## trigonal Fe2Ni (#164), (0001)-oriented surface, 7.2 Å film
GGA-PBEsol results
γ_surf: 2.58 J/m²

## cubic NiSi2 (#225), (111)-oriented surface, 12.4 Å film
vdW-DF-cx results
γ_surf: 1.38 J/m²

## tetragonal YNi2B2C (#139), (100)-oriented surface, 3.5 Å film
LDA results
γ_surf: 2.59 J/m²

## ThSi2-type BaGe2 (I41/amd), (110) surface, 5.0 Å film
BLYP results
remark: doubtful: it includes the strain energy of another functional's geometry
γ_surf: 0.27 J/m²

## monoclinic Cs2AuCuO2 (#12), (010)-oriented surface, 5.8 Å film
MACE-MPA-0 (machine-learned potential) results
γ_surf: 0.15 J/m²

## orthorhombic MgZn2SeTe2 (#44), (010)-oriented surface, 8.6 Å film
CHGNet 0.3.0 (machine-learned potential) results
γ_surf: 0.18 J/m²

## TaNbN (P3m1), (11-20) surface, 6.2 Å film
AM05 results
remark: doubtful: it includes the strain energy of another functional's geometry
γ_surf: 3.11 J/m²

## TiNbB2 (Amm2), (010) surface, 4.9 Å film
LDA results
remark: doubtful: it includes the strain energy of another functional's geometry
γ_surf: 4.09 J/m²

## hcp Hf, (10-10)-oriented surface, 16.6 Å film
PW91 results
remark: doubtful: it includes the strain energy of another functional's geometry
γ_surf: 1.84 J/m²

## orthorhombic InSe (#58), (010)-oriented surface, 5.6 Å film
PET-MAD-S 1.6 (machine-learned potential) results
γ_surf: 0.63 J/m²

## rocksalt InN (#225), (001)-oriented surface, 11.6 Å film
revPBE results
remark: doubtful: it includes the strain energy of another functional's geometry
γ_surf: 0.53 J/m²

## tetragonal Ti4AgCu (#123), (110)-oriented surface, 4.1 Å film
CHGNet 0.3.0 (machine-learned potential) results
γ_surf: 1.31 J/m²